Formula & System & Method & Remark & C_Q(⁷¹Ga) [MHz] & η$_Q$ \\
\hline
amorphous ternary oxide containing indium and gallium in a mole ratio of 1 to 5 & Ga atom (bonded to 4 O; 3.69 Å from the defect) at an O vacancy holding one H (charge -1; as H on metal; the missing O was bonded to 3 Ga; nearest metals Ga at 1.6 Å, Ga at 1.8 Å, Ga at 2.5 Å, Ga at 3.4 Å and Ga at 3.6 Å) & r2SCAN & such values missed their lab check; a learned potential made the glass; metals trap two of the electrons, and in HSE06 such forms are almost never as stable as charge +1; the sign means little, as η is near 1 & 15.8 & 0.99 \\